La2Be2GeO7 (P-421m); DFT-r2SCAN; formation energy -3.1 eV per atom